Calculated properties

Formula, Space group, Functional, Remark, Formation energy [eV atom⁻¹]
Ta2AuGa, Cmm2, rev-vdW-DF2, doubtful: it includes the strain energy of another functional's geometry, -0.10